Calculated properties

scalar-relativistic MP2 predicts that an isolated pair of neutral Mn and Cd atoms (lowest electronic state found, relative to the separate atoms) (remark: not checked against measurements) has an E_int at R = 0.3 Å of 7755.9 eV, an E_int at R = 0.35 Å of 5217.9 eV, an E_int at R = 0.4 Å of 3639.1 eV, an E_int at R = 0.45 Å of 2622.0 eV, an E_int at R = 0.5 Å of 1938.2 eV and an E_int at R = 0.6 Å of 1043.9 eV.
scalar-relativistic MP2 gives the V–Hf pair (neutral atoms, isolated) (lowest electronic state found, relative to the separate atoms) (remark: not checked against measurements; lacks spin-orbit coupling, which matters here; far from CCSD(T), as second order isn't enough) an E_int at R = 1.2 Å of 39.34 eV, an E_int at R = 1.3 Å of 20.73 eV and an E_int at R = 1.4 Å of 9.394 eV.
scalar-relativistic r²SCAN predicts that the Kr–Ba pair (neutral atoms, isolated) (lowest electronic state found, relative to the separate atoms) (remark: not checked against measurements) has an E_int at R = 1.4 Å of 66.36 eV, an E_int at R = 1.5 Å of 48.17 eV, an E_int at R = 1.6 Å of 35.00 eV, an E_int at R = 1.8 Å of 18.32 eV, an E_int at R = 2 Å of 9.616 eV and an E_int at R = 2.2 Å of 4.995 eV.
scalar-relativistic r²SCAN predicts that the Al–Xe pair (neutral atoms, isolated) (lowest electronic state found, relative to the separate atoms) (remark: not checked against measurements) has an E_int at R = 1.2 Å of 67.84 eV, an E_int at R = 1.3 Å of 49.15 eV, an E_int at R = 1.4 Å of 35.51 eV, an E_int at R = 1.5 Å of 25.52 eV, an E_int at R = 1.6 Å of 18.25 eV and an E_int at R = 1.8 Å of 9.293 eV.